First-principles data

Mo substituting for Cu at the Σ5 (310)[001] symmetric tilt grain boundary in θ-CuAl2, 1.1 solute atoms per nm²
functional: LAK + Landauer transport
remark: the same calculation in r2SCAN missed its lab check on pure metals' clean boundaries; may include another fault beside the boundary; a lower, rearranged form isn't counted; may not be converged
specific resistance added to the clean boundary's: 0.327 fΩ m²
specific resistance: 0.851 fΩ m²
mean electron reflection probability: 43.6 %
Landauer conductance per area: 0.5127 ×10¹⁵ S/m²

Cu at the [1-10]-tilt Σ3 (111) symmetric grain boundary in bcc W, interstitial, 2.87 solute atoms per nm²
functional: PBEsol + SOC + Landauer transport
remark: the same calculation in r2SCAN missed its lab check on pure metals' clean boundaries; may not be converged
specific resistance added to the clean boundary's: -0.25 fΩ m²
specific resistance: 1.19 fΩ m²
mean electron reflection probability: 48.5 %
Landauer conductance per area: 0.4080 ×10¹⁵ S/m²

fluorite CoSi2 Σ9 (221)[1-10] symmetric tilt grain boundary with Mn replacing Co, 2.36 solute atoms per nm²
functional: LDA + Landauer transport
remark: the same calculation in r2SCAN missed its lab check on pure metals' clean boundaries; a lower, rearranged form isn't counted; what a magnetic solute adds depends strongly on the functional; the functionals differ on the solute's moment; may not be converged
specific resistance added to the clean boundary's: -0.34 fΩ m²
specific resistance: 1.54 fΩ m²
mean electron reflection probability: 55.9 %
Landauer conductance per area: 0.3634 ×10¹⁵ S/m²

Zn impurity in a Σ13 [-111](431) symmetric tilt boundary of BCC Mo, substituting for Mo, 3.95 solute atoms per nm²
functional: LAK + Landauer transport
remark: the same calculation in r2SCAN missed its lab check on pure metals' clean boundaries; may not be converged
specific resistance added to the clean boundary's: 0.147 fΩ m²
specific resistance: 1.01 fΩ m²
mean electron reflection probability: 53.4 %
Landauer conductance per area: 0.5293 ×10¹⁵ S/m²

N_i at the (110) twin boundary in NiSi (MnP structure), 1.47 solute atoms per nm²
functional: LAK + Landauer transport
remark: the same calculation in r2SCAN missed its lab check on pure metals' clean boundaries; may not be converged
specific resistance added to the clean boundary's: 0.61 fΩ m²
specific resistance: 1.80 fΩ m²
mean electron reflection probability: 51.9 %
Landauer conductance per area: 0.2882 ×10¹⁵ S/m²

Ni at the grain boundary of a Σ7 (321)[-111] symmetric tilt bicrystal of fcc Rh, substituting for Rh, 3.7 solute atoms per nm²
functional: PBEsol + Landauer transport
remark: the same calculation in r2SCAN missed its lab check on pure metals' clean boundaries; what a magnetic solute adds depends strongly on the functional; the functionals differ on the solute's moment; may not be converged; its magnetic state is unsure
specific resistance added to the clean boundary's: -0.048 fΩ m²
specific resistance: 0.458 fΩ m²
mean electron reflection probability: 51.3 %
Landauer conductance per area: 1.118 ×10¹⁵ S/m²

Ru-doped Σ13 (320)[001] symmetric tilt GB in fcc Cu, substituting for Cu, 4.34 solute atoms per nm²
functional: LDA + Landauer transport
remark: the same calculation in r2SCAN missed its lab check on pure metals' clean boundaries; what a magnetic solute adds depends strongly on the functional; the functionals differ on the solute's moment; may not be converged; its magnetic state is unsure
specific resistance added to the clean boundary's: 0.469 fΩ m²
specific resistance: 0.583 fΩ m²
mean electron reflection probability: 40.6 %
Landauer conductance per area: 0.6957 ×10¹⁵ S/m²

Cu at the Σ19 (331)[1-10] symmetric tilt CSL boundary in fcc Al, interstitial, 1.15 solute atoms per nm²
functional: r²SCAN + Landauer transport
remark: this method missed its lab check on pure metals' clean boundaries; may not be converged
specific resistance added to the clean boundary's: 0.022 fΩ m²
specific resistance: 0.395 fΩ m²
mean electron reflection probability: 35.2 %
Landauer conductance per area: 0.8909 ×10¹⁵ S/m²

Al at the hcp Ru Σ7(0001) twist boundary, substituting for Ru, 0.75 solute atoms per nm²
functional: LAK + Landauer transport
remark: the same calculation in r2SCAN missed its lab check on pure metals' clean boundaries; may not be converged
specific resistance added to the clean boundary's: 0.047 fΩ m²
specific resistance: 0.680 fΩ m²
mean electron reflection probability: 53.5 %
Landauer conductance per area: 0.7872 ×10¹⁵ S/m²

W-for-Al substitution at the Σ7 [-111] (321) symmetrical tilt GB of NiAl (CsCl prototype), 3.26 solute atoms per nm²
functional: r²SCAN + Landauer transport
remark: this method missed its lab check on pure metals' clean boundaries; may not be converged
specific resistance added to the clean boundary's: 0.546 fΩ m²
specific resistance: 1.29 fΩ m²
mean electron reflection probability: 57.4 %
Landauer conductance per area: 0.4463 ×10¹⁵ S/m²

Co on the Ti sublattice at the (113) twin in C54 TiSi2, 2.79 solute atoms per nm², with a the shortest axis and c the longest
functional: PBEsol + Landauer transport
remark: the same calculation in r2SCAN missed its lab check on pure metals' clean boundaries; the solute changed the boundary's structure; may not be converged
specific resistance added to the clean boundary's: 0.24 fΩ m²
specific resistance: 1.90 fΩ m²
mean electron reflection probability: 53.2 %
Landauer conductance per area: 0.2804 ×10¹⁵ S/m²